## orthorhombic LaNi2Ga3 (Cmcm)
DFT-r2SCAN results
calculated band gap: 0.00 eV

## monoclinic RbTl2TaI8 (P2/m)
r2SCAN+rVV10 results
volume: 42.4 Å³/atom